Relaxed structures from a DFT study of interstitial Ag in B4C (Cm)

They can include metastable forms and reference structures, such as a clean host or a free molecule. Learned potentials proposed many of the starting structures, and made any amorphous part.

A periodic cell (AgB252C63, charge -3), relaxed in r2SCAN with forces of up to 0.23 eV/Å left:
316
Lattice="1.4589 0 13.2618 -10.6971 -8.391 -4.4211 10.6971 -8.391 4.4211" pbc="T T T"
B -8.311 -9.295 -3.081
B -8.303 -7.497 -3.082
B -5.379 -9.763 -2.146
B -5.384 -7.006 -2.14
B -4.512 -11.186 -1.614
B -8.868 -8.391 -1.638
B -4.506 -5.582 -1.626
B -6.303 -11.176 -1.515
B -6.304 -5.588 -1.512
C -5.242 -8.382 -1.316
B -2.176 -11.127 -0.888
B -2.214 -5.577 -0.871
B -6.584 -8.406 -0.839
C -3.503 -11.109 -0.369
C -7.928 -8.381 -0.351
C -3.548 -5.569 -0.341
B 0.007 -16.774 0.002
C -2.517 -13.918 -0.033
B -4.362 -8.366 0
C -2.628 -8.365 -0.011
C -2.646 -2.763 -0.015
B 0.896 -15.347 0.518
B 0.909 -12.619 0.509
B -3.333 -12.442 0.52
B -3.484 -9.789 0.525
B -7.878 -9.74 0.509
B 0.888 -9.748 0.51
B -7.873 -7.038 0.522
B 0.87 -7.017 0.514
B -3.493 -6.928 0.525
B -3.501 -4.208 0.524
B 0.877 -4.159 0.524
B 0.873 -1.436 0.521
B -1.897 -14.841 1.348
B -1.862 -13.045 1.331
B 2.402 -12.078 1.332
B 2.393 -10.281 1.338
B -6.368 -10.232 1.32
B -1.979 -9.27 1.348
B -1.984 -7.465 1.349
B -6.365 -6.494 1.342
B 2.38 -6.488 1.344
B -1.994 -3.673 1.347
B -0.532 -15.861 1.434
B -0.499 -12.088 1.419
B -0.556 -10.286 1.415
B -4.936 -9.271 1.427
B -4.935 -7.464 1.43
B -0.569 -6.482 1.425
B -0.571 -4.675 1.43
B 2.387 -4.695 1.353
B -2.005 -1.867 1.354
B -0.567 -0.893 1.434
B 0.937 -9.777 2.25
B 0.971 -15.361 2.265
B 0.978 -12.609 2.256
B 5.312 -12.553 2.281
B -3.254 -12.454 2.272
B -7.8 -9.753 2.263
B -3.413 -9.775 2.279
B 5.313 -9.795 2.29
B -7.8 -7.026 2.272
B 0.939 -7.01 2.26
B -3.425 -6.944 2.271
B -3.431 -4.195 2.272
B 0.947 -4.179 2.276
B 0.945 -1.421 2.27
B 5.278 -6.914 2.373
B 5.281 -4.252 2.357
B -2.41 -13.919 2.796
B 1.828 -11.197 2.771
B -2.552 -8.366 2.797
B 6.161 -8.358 2.834
B 1.86 -5.599 2.804
B -2.559 -2.773 2.797
B 0.037 -11.194 2.898
B -4.348 -8.369 2.901
B 4.339 -8.4 2.921
B 0.025 -5.597 2.905
C 0.989 -8.414 3.045
C 1.111 -13.985 3.078
C 5.437 -11.176 3.111
C -3.233 -11.122 3.119
C -7.676 -8.386 3.102
C -3.311 -5.569 3.089
C 1.073 -2.792 3.092
C 5.391 -5.565 3.258
B -4.6 -11.182 3.536
B -0.211 -13.973 3.596
B 4.094 -11.185 3.586
B -9.018 -8.415 3.577
B -0.323 -8.383 3.578
B 8.471 -8.364 3.585
B -4.646 -5.586 3.579
B -0.261 -2.81 3.589
C -1.531 -13.974 4.127
C -5.934 -11.172 4.052
C 2.747 -11.245 4.064
C -1.644 -8.386 4.117
C 7.138 -8.335 4.113
C 2.701 -5.658 4.125
C -5.985 -5.595 4.084
C -1.605 -2.793 4.086
B 4.221 -5.781 4.294
B 1.947 -14 4.422
C 3.678 -13.992 4.401
C -0.701 -11.2 4.412
B 6.317 -11.163 4.425
B 1.787 -8.473 4.402
C 3.517 -8.514 4.361
B -6.804 -8.393 4.418
C -5.072 -8.383 4.397
B -2.455 -5.581 4.42
C -0.721 -5.601 4.405
B 6.506 -5.475 4.393
B 1.958 -2.795 4.41
C 3.684 -2.764 4.371
B -2.419 -11.172 4.452
B 2.808 -12.575 4.944
B 2.732 -9.902 4.92
B -5.919 -9.83 4.934
B -5.94 -6.955 4.946
B 2.481 -7.009 4.941
B 2.813 -4.245 4.919
B -1.551 -12.623 4.973
B -1.572 -9.75 4.973
B 7.177 -9.71 4.962
B -1.614 -7.02 4.961
B 7.282 -6.94 4.963
B -1.558 -4.162 4.953
B 3.941 -7.685 5.696
C 4.584 -6.337 5.747
B 4.399 -3.614 5.717
B -0.04 -15.895 5.777
B 4.324 -13.084 5.766
B -0.059 -12.109 5.793
B -0.09 -10.341 5.777
B 1.283 -9.412 5.84
B 4.226 -9.379 5.76
B -7.374 -9.303 5.848
B -4.423 -9.288 5.771
B -7.377 -7.488 5.849
B -4.442 -7.486 5.763
B -3.053 -6.482 5.847
B -0.131 -6.523 5.794
B -3.026 -4.671 5.845
B -0.047 -4.714 5.792
B 1.385 -1.892 5.85
B -0.042 -0.909 5.773
B 1.38 -14.912 5.854
B 1.368 -13.098 5.86
B -2.993 -12.096 5.878
B 5.75 -12.083 5.855
B -3.006 -10.284 5.878
B 5.721 -10.27 5.856
B 1.175 -7.63 5.863
B 6.041 -6.201 5.914
B 5.973 -4.472 5.852
B 1.399 -3.709 5.856
B 2.988 -4.19 6.618
B -1.495 -12.617 6.719
B 2.88 -12.592 6.696
B 2.799 -9.906 6.693
B -5.858 -9.818 6.69
B -1.499 -9.774 6.716
B 7.253 -9.727 6.706
B 2.642 -7.144 6.671
B -5.867 -6.968 6.694
B -1.56 -7.011 6.707
B 7.379 -6.934 6.712
B -1.507 -4.175 6.694
B 3.67 -5.738 7
B 3.767 -13.995 7.209
B -0.628 -11.2 7.233
B 3.62 -8.482 7.193
B -4.991 -8.39 7.213
B 3.796 -2.767 7.177
B 1.966 -14.006 7.32
B -2.414 -11.197 7.35
B 6.34 -11.169 7.326
B 1.837 -8.514 7.33
B -6.782 -8.395 7.319
B 10.733 -8.384 7.325
B -2.468 -5.583 7.308
B -0.688 -5.601 7.267
B 2.003 -2.805 7.318
B 6.563 -5.463 7.372
C -1.373 -13.994 7.542
C 2.996 -11.254 7.54
C -5.729 -11.194 7.518
C -1.386 -8.402 7.538
C 7.394 -8.332 7.529
C -5.72 -5.588 7.515
C -1.361 -2.795 7.53
B 6.021 -8.356 7.944
B 1.654 -11.177 8
B -2.72 -8.391 8.013
Ag 1.902 -5.588 8.085
C 4.68 -8.412 8.434
C 0.319 -11.195 8.516
C -4.058 -8.386 8.515
C -0.029 -5.601 8.653
B 4.116 -5.627 8.662
C 1.248 -13.993 8.812
C -3.137 -11.2 8.839
B 3.887 -11.197 8.838
C 5.62 -11.184 8.813
C 1.194 -8.466 8.828
C -7.499 -8.396 8.812
C 10.004 -8.386 8.823
B -4.865 -5.587 8.85
C -3.148 -5.584 8.819
C 5.778 -5.551 8.839
C 1.258 -2.764 8.82
B -0.494 -13.988 8.858
B -4.865 -11.2 8.855
B -0.52 -8.403 8.877
B 8.263 -8.376 8.854
B -0.486 -2.79 8.86
B 4.761 -9.746 9.341
B 4.829 -7.049 9.335
B 4.824 -4.158 9.337
B 0.383 -15.423 9.373
B -3.999 -12.635 9.414
B 0.39 -12.554 9.364
B 4.766 -12.622 9.368
B -3.996 -9.757 9.371
B 0.355 -9.842 9.388
B 9.142 -9.822 9.371
B -3.997 -7.022 9.376
B 9.157 -6.953 9.385
B 0.266 -6.911 9.379
B 0.269 -4.292 9.38
B -3.996 -4.149 9.373
B 0.393 -1.357 9.37
B 1.877 -7.502 10.125
B 1.881 -3.696 10.138
B 1.903 -14.891 10.175
B 1.912 -13.089 10.169
B -2.499 -12.109 10.229
B 6.27 -12.071 10.179
B -2.493 -10.306 10.2
B 6.27 -10.272 10.178
B 1.873 -9.311 10.187
B -2.489 -6.495 10.199
B 3.353 -6.515 10.182
B 6.316 -6.5 10.202
B -2.488 -4.676 10.195
B 3.345 -4.691 10.179
B 6.307 -4.686 10.214
B 1.892 -1.882 10.193
B -1.052 -14.885 10.303
B -1.046 -13.073 10.293
B 3.329 -12.096 10.273
B -5.434 -10.281 10.275
B 3.314 -10.278 10.265
B -1.078 -9.33 10.314
B 7.701 -9.292 10.281
B -1.093 -7.527 10.317
B 7.72 -7.479 10.301
B -5.438 -6.495 10.281
B -1.088 -3.653 10.308
B -1.061 -1.853 10.299
B 0.475 -15.401 11.119
B 0.493 -12.562 11.102
B 4.845 -12.601 11.114
B 0.456 -9.828 11.13
B 4.835 -9.751 11.103
B 9.212 -9.817 11.124
B 0.454 -6.981 11.104
B 4.855 -7.018 11.088
B 9.228 -6.975 11.134
B 0.448 -4.202 11.11
B 4.841 -4.176 11.093
B 0.46 -1.355 11.124
B 1.369 -13.984 11.613
B 5.715 -11.172 11.629
B 1.343 -8.388 11.616
B 10.096 -8.399 11.642
B 5.719 -5.596 11.635
B 1.342 -2.796 11.622
B -0.401 -13.965 11.745
B 3.925 -11.178 11.736
B 3.908 -5.596 11.692
B -0.46 -8.399 11.762
B 8.303 -8.388 11.767
B -0.463 -2.769 11.756
C 0.633 -11.209 11.937
C 4.977 -8.381 11.941
C 0.587 -5.593 11.928
B 3.638 -13.983 12.41
B 8 -11.186 12.431
B 3.63 -8.361 12.406
B 7.979 -5.598 12.447
B 3.624 -2.817 12.411
C 2.304 -13.986 12.915
C 6.658 -11.175 12.931
C 2.291 -8.383 12.912
C 11.039 -8.386 12.931
C 2.287 -2.796 12.921
C 6.642 -5.59 12.951
C 3.216 -11.18 13.228
B 1.451 -5.584 13.249
C 3.184 -5.59 13.215
B 1.491 -11.191 13.251
B 5.84 -8.371 13.278
C 7.569 -8.37 13.267
B 6.715 -9.808 13.8
B 6.693 -6.93 13.843
B 8.213 -9.255 14.64
B 5.263 -13.07 14.701
B 5.266 -9.288 14.694
B 5.251 -7.468 14.719
B 8.19 -7.452 14.664
B 5.26 -3.709 14.72
C 11.281 -8.374 16.377

A periodic cell (AgB96C24, charge +1), relaxed in r2SCAN with forces of up to 0.21 eV/Å left:
121
Lattice="-4.8622 0 8.8409 -8.7521 -5.594 -0.0004 8.7521 -5.594 0.0004" pbc="T T T"
B 0.871 -9.757 0.515
B -3.507 -6.962 0.521
B 0.873 -7.04 0.515
B 5.238 -6.958 0.506
B -3.513 -4.245 0.504
B 0.885 -4.171 0.512
B 5.245 -4.24 0.522
B 0.887 -1.438 0.513
B -1.993 -9.302 1.339
B -1.992 -7.497 1.338
B -6.358 -6.492 1.325
B 2.38 -6.506 1.331
B -6.372 -4.699 1.327
B 2.395 -4.713 1.324
B -1.996 -3.714 1.299
B -1.994 -1.9 1.296
B -0.568 -10.294 1.424
B -4.945 -7.488 1.424
B 3.797 -7.482 1.396
B -0.568 -6.501 1.426
B -0.561 -4.685 1.417
B -4.956 -3.716 1.397
B 3.807 -3.71 1.429
B -0.562 -0.92 1.42
B 5.322 -6.974 2.243
B -3.431 -4.228 2.242
B 0.946 -9.773 2.258
B -3.433 -6.973 2.268
B 0.947 -7.022 2.258
B 0.973 -4.183 2.254
B 5.32 -4.227 2.268
B 0.974 -1.423 2.253
B -2.49 -2.804 2.694
B -2.561 -8.396 2.784
B -6.923 -5.592 2.78
B 1.829 -5.607 2.781
B -4.44 -2.803 2.821
B -4.348 -8.397 2.903
B -8.714 -5.596 2.894
B 0.037 -5.605 2.894
C 1.243 -2.802 3.038
C 1.027 -8.397 3.071
C -3.303 -5.593 3.095
C 5.451 -5.609 3.093
B -0.098 -2.806 3.419
B -0.313 -8.396 3.536
B -4.652 -5.608 3.569
B 4.101 -5.592 3.565
C -1.394 -2.8 3.963
C -1.626 -8.398 4.081
C -5.989 -5.597 4.08
C 2.766 -5.604 4.079
C -5.295 -2.802 4.276
B -2.423 -11.174 4.414
B -6.762 -8.4 4.414
C -5.047 -8.399 4.403
B 1.844 -8.4 4.417
C -9.433 -5.574 4.384
B -2.422 -5.625 4.414
C -0.681 -5.626 4.385
Ag -3.216 -2.812 4.83
B -1.555 -9.747 4.938
B -5.918 -6.957 4.945
B -1.553 -7.05 4.937
B 2.776 -6.966 4.945
B -5.973 -4.235 4.944
B -1.437 -4.212 4.906
B 2.837 -4.246 4.944
B -1.438 -1.396 4.904
B -2.988 -10.259 5.848
B -4.415 -9.297 5.768
B -7.36 -7.49 5.842
B -4.415 -7.505 5.766
B -8.765 -6.485 5.776
B -2.988 -6.537 5.85
B -0.061 -6.515 5.769
B -8.813 -4.691 5.766
B -0.013 -4.72 5.776
B 1.393 -3.711 5.845
B 1.322 -7.495 5.859
B -3.003 -4.78 5.907
B -7.431 -3.705 5.86
B -3.003 -0.829 5.905
B -4.546 -3.882 5.96
B -4.544 -1.74 5.951
B -1.479 -9.762 6.689
B -10.21 -7.01 6.688
B -5.856 -6.98 6.69
B -1.479 -7.034 6.687
B 2.792 -6.962 6.732
B -5.965 -4.241 6.732
B -1.458 -4.192 6.691
B 2.897 -4.224 6.689
B -4.982 -8.398 7.21
B -9.352 -5.591 7.208
B -0.601 -5.611 7.211
B -6.777 -8.4 7.318
B -11.137 -5.584 7.332
B -2.386 -5.619 7.333
B -6.852 -2.804 7.331
B -5.061 -2.805 7.263
C -1.363 -8.398 7.509
C -5.751 -5.624 7.535
C 2.998 -5.579 7.536
C -1.362 -2.804 7.508
B -2.706 -8.398 7.99
B -7.086 -5.623 8.016
B 1.664 -5.576 8.018
B -2.699 -2.804 8.021
C -4.041 -8.398 8.5
C -8.427 -5.602 8.5
C 0.324 -5.599 8.503
C -4.048 -2.804 8.503
C -7.505 -8.398 8.808
B -0.497 -8.4 8.821
C -11.876 -5.591 8.805
B -4.855 -5.603 8.832
C -3.122 -5.61 8.807
C -7.545 -2.804 8.795
B -0.485 -2.805 8.834
B -4.856 -0.01 8.833

A periodic cell (AgB252C63, charge +1), relaxed in r2SCAN:
316
Lattice="1.4589 0 13.2618 -10.6971 -8.391 -4.4211 10.6971 -8.391 4.4211" pbc="T T T"
B -8.263 -9.095 -3.129
B -8.345 -7.392 -3.057
B -5.304 -9.741 -2.152
B -5.376 -7.013 -2.146
B -4.455 -11.188 -1.637
B -8.905 -8.341 -1.626
B -4.501 -5.592 -1.63
B -6.218 -11.189 -1.523
B -6.295 -5.587 -1.516
C -5.226 -8.384 -1.311
B -6.58 -8.383 -0.853
B -2.228 -5.599 -0.855
B -2.192 -11.188 -0.842
C -7.929 -8.388 -0.355
C -3.53 -11.188 -0.334
C -3.559 -5.594 -0.335
B -0.029 -16.752 -0.007
C -2.642 -13.982 -0.024
B -4.368 -8.387 0.008
C -2.642 -8.394 -0.024
B -0.029 -5.625 -0.007
C -2.651 -2.797 -0.021
B 0.845 -15.309 0.522
B 0.872 -12.618 0.522
B -3.501 -12.548 0.526
B -3.501 -9.829 0.526
B 0.872 -9.759 0.522
B -7.882 -9.748 0.523
B 0.845 -7.068 0.522
B -7.876 -7.029 0.52
B -3.506 -6.953 0.529
B -3.515 -4.234 0.525
B 0.826 -4.201 0.506
B 0.827 -1.394 0.506
B -2.008 -14.874 1.344
B -1.997 -13.081 1.347
B 2.382 -12.087 1.343
B -6.37 -10.286 1.345
B 2.382 -10.29 1.343
B -1.996 -9.295 1.347
B -2.008 -7.502 1.344
B -6.37 -6.496 1.342
B 2.435 -4.893 1.289
B -2.013 -3.698 1.35
B -0.594 -15.841 1.428
B -0.572 -12.096 1.431
B -0.573 -10.281 1.431
B -4.947 -9.302 1.432
B -4.949 -7.485 1.435
B 2.352 -6.594 1.365
B -0.593 -6.536 1.427
B -0.605 -4.71 1.431
B -2.013 -1.896 1.35
B -0.604 -0.884 1.431
Ag 2.391 -2.8 1.762
B 0.91 -15.317 2.281
B -3.434 -12.559 2.275
B 0.943 -12.602 2.271
B 5.325 -12.558 2.273
B -7.804 -9.763 2.277
B -3.434 -9.817 2.274
B 0.943 -9.774 2.271
B 5.325 -9.819 2.273
B 0.909 -7.059 2.281
B -7.806 -7.018 2.27
B -3.436 -6.971 2.277
B 5.321 -6.973 2.275
B -3.45 -4.222 2.273
B 0.832 -4.247 2.326
B 5.394 -4.245 2.269
B 0.835 -1.347 2.326
B -2.562 -13.981 2.793
B 1.821 -11.188 2.789
B -2.562 -8.395 2.793
B 6.196 -8.394 2.791
B 1.792 -5.645 2.794
B -2.596 -2.797 2.792
B 0.023 -11.188 2.897
B -4.357 -8.396 2.904
B 4.402 -8.399 2.905
B -0.014 -5.642 2.916
C 1.063 -13.959 3.11
C -3.303 -11.188 3.102
C 5.45 -11.188 3.099
C -7.676 -8.391 3.1
C 1.063 -8.417 3.11
C -3.309 -5.596 3.101
C 5.471 -5.601 3.11
C 0.937 -2.796 3.235
B -0.278 -13.963 3.588
B -4.644 -11.188 3.58
B 4.106 -11.188 3.573
B -9.02 -8.387 3.574
B -0.278 -8.412 3.589
B 8.47 -8.386 3.566
B -4.652 -5.595 3.575
B 4.117 -5.601 3.568
B -0.397 -2.798 3.664
C -1.618 -13.986 4.083
C -5.983 -11.188 4.086
C 2.768 -11.188 4.08
C -1.618 -8.391 4.083
C 7.138 -8.392 4.086
C -5.989 -5.595 4.081
C 2.768 -5.597 4.065
C -1.724 -2.798 4.122
B 1.945 -13.982 4.42
C 3.678 -13.984 4.393
B -2.43 -11.188 4.419
C -0.696 -11.188 4.385
B 6.312 -11.188 4.421
B -6.808 -8.391 4.421
C -5.078 -8.392 4.396
B 1.945 -8.395 4.42
C 3.677 -8.392 4.393
B -2.448 -5.602 4.428
C -0.718 -5.607 4.403
B 6.329 -5.599 4.43
C 3.692 -2.797 4.398
B 1.915 -2.797 4.481
B -1.556 -12.622 4.939
B 2.818 -12.548 4.943
B -5.933 -9.828 4.947
B -1.556 -9.754 4.939
B 2.818 -9.828 4.943
B 7.183 -9.752 4.947
B -5.937 -6.954 4.944
B -1.569 -7.036 4.949
B 2.821 -6.957 4.941
B 2.815 -4.237 4.944
B 7.191 -7.032 4.95
B -1.589 -4.167 4.962
B -0.039 -12.088 5.749
B -0.039 -10.288 5.749
B -0.053 -15.882 5.762
B 1.374 -14.896 5.85
B 4.323 -13.087 5.76
B 5.737 -12.097 5.849
B 5.737 -10.279 5.85
B -4.423 -9.293 5.765
B 4.324 -9.289 5.76
B -4.43 -7.494 5.763
B 1.373 -7.481 5.85
B 4.327 -7.489 5.763
B -0.053 -6.494 5.762
B -0.06 -4.691 5.768
B 4.328 -3.698 5.765
B -0.06 -0.903 5.768
B 1.377 -13.077 5.85
B -2.995 -12.097 5.853
B -2.995 -10.279 5.853
B -7.379 -9.301 5.857
B 1.378 -9.299 5.85
B -7.378 -7.482 5.853
B -3.009 -6.511 5.861
B 5.748 -6.501 5.856
B -3.018 -4.697 5.869
B 5.749 -4.683 5.853
B 1.371 -3.711 5.878
B 1.371 -1.883 5.879
B -1.467 -12.61 6.682
B 2.892 -12.563 6.691
B -5.86 -9.812 6.699
B -1.467 -9.766 6.682
B 2.893 -9.813 6.691
B 7.247 -9.763 6.695
B -5.861 -6.965 6.693
B -1.483 -7.017 6.694
B 2.891 -6.967 6.691
B 7.261 -7.014 6.698
B -1.495 -4.175 6.702
B 2.894 -4.222 6.697
B 3.765 -13.986 7.208
B -0.588 -11.188 7.195
B -4.985 -8.388 7.21
B 3.765 -8.39 7.208
B -0.614 -5.594 7.213
B 3.768 -2.797 7.216
B 1.972 -13.986 7.321
B -2.37 -11.189 7.306
B 6.32 -11.188 7.319
B -6.787 -8.379 7.322
B 1.972 -8.39 7.321
B 10.684 -8.344 7.337
B -2.411 -5.6 7.333
B 6.34 -5.59 7.325
B 1.975 -2.797 7.338
C -1.323 -13.979 7.506
C -5.709 -11.188 7.535
C 3.027 -11.188 7.514
C -1.323 -8.397 7.506
C 7.388 -8.389 7.522
C -5.732 -5.592 7.52
C 3.021 -5.594 7.521
C -1.359 -2.797 7.521
B 1.686 -11.188 7.989
B -2.669 -8.354 7.953
B 6.044 -8.39 7.996
B 1.677 -5.598 7.995
C 0.349 -11.188 8.493
C -4.001 -8.361 8.47
C 4.708 -8.391 8.502
C 0.339 -5.593 8.499
B -0.471 -13.984 8.834
C 1.257 -13.988 8.813
B -4.787 -11.189 8.828
C -3.066 -11.188 8.787
B 3.888 -11.188 8.84
C 5.617 -11.188 8.817
C -7.531 -8.356 8.805
B -0.471 -8.393 8.833
C 1.257 -8.389 8.813
B 8.249 -8.384 8.849
C 9.978 -8.378 8.823
B -4.862 -5.588 8.84
C -3.13 -5.593 8.821
B 3.889 -5.594 8.842
C 5.619 -5.593 8.817
B -0.487 -2.797 8.84
C 1.248 -2.797 8.821
B -3.88 -12.645 9.313
B -3.882 -9.732 9.314
B 0.392 -15.422 9.361
B 4.76 -12.624 9.365
B 0.403 -12.549 9.356
B 0.403 -9.827 9.356
B 4.76 -9.752 9.366
B 9.108 -9.819 9.383
B -3.988 -7.024 9.365
B 0.392 -6.955 9.361
B 4.76 -7.032 9.365
B 9.128 -6.949 9.37
B -3.986 -4.154 9.365
B 0.384 -4.235 9.364
B 4.763 -4.158 9.368
B 0.384 -1.36 9.364
B 1.9 -14.886 10.182
B 1.905 -13.087 10.179
B -2.417 -12.081 10.173
B 6.267 -12.09 10.189
B -2.417 -10.296 10.173
B 6.266 -10.287 10.189
B -5.264 -10.022 10.194
B 1.905 -9.289 10.179
B 1.9 -7.49 10.182
B -2.479 -6.494 10.186
B 6.267 -6.491 10.184
B -2.48 -4.692 10.185
B 6.273 -4.693 10.186
B 1.891 -3.698 10.186
B 1.891 -1.896 10.186
B -1.053 -14.891 10.266
B -1.028 -13.077 10.265
B 3.319 -12.097 10.273
B 3.319 -10.28 10.273
B -1.028 -9.3 10.265
B 7.68 -9.289 10.29
B -1.053 -7.486 10.266
B 7.687 -7.474 10.282
B -5.433 -6.476 10.277
B 3.32 -6.504 10.274
B 3.317 -4.685 10.278
B -1.06 -3.706 10.271
B -1.06 -1.889 10.272
B 0.459 -15.402 11.107
B 0.472 -12.561 11.106
B 4.832 -12.609 11.114
B 0.472 -9.815 11.106
B 4.832 -9.767 11.115
B 9.202 -9.81 11.123
B 0.458 -6.974 11.107
B 4.836 -7.021 11.114
B 9.214 -6.968 11.115
B 0.452 -4.222 11.112
B 4.836 -4.174 11.12
B 0.452 -1.372 11.112
B 1.337 -13.981 11.623
B 5.707 -11.188 11.634
B 1.337 -8.396 11.623
B 10.083 -8.391 11.634
B 5.711 -5.598 11.632
B 1.317 -2.797 11.623
B -0.458 -13.982 11.74
B 3.911 -11.188 11.745
B -0.458 -8.395 11.74
B 3.909 -5.608 11.742
B -0.472 -2.798 11.745
B 8.286 -8.386 11.754
C 0.602 -11.188 11.93
C 4.964 -8.393 11.941
C 0.575 -5.602 11.932
B 3.613 -2.797 12.336
B 3.62 -13.97 12.41
B 7.995 -11.188 12.417
B 3.619 -8.406 12.41
B 8.028 -5.632 12.373
C 2.279 -13.969 12.913
C 6.658 -11.188 12.922
C 2.278 -8.408 12.913
C 11.036 -8.393 12.92
C 6.696 -5.626 12.89
C 2.277 -2.797 12.904
C 3.192 -11.188 13.237
C 7.567 -8.393 13.242
C 3.166 -5.629 13.225
B 1.459 -11.188 13.259
B 5.835 -8.399 13.261
B 6.711 -9.832 13.786
B 6.709 -6.962 13.786
B 8.217 -9.294 14.606
B 8.218 -7.491 14.607
B 5.434 -3.966 14.613
B 5.269 -13.065 14.694
B 5.269 -9.312 14.694
B 5.264 -7.511 14.699
C 11.272 -8.383 16.353
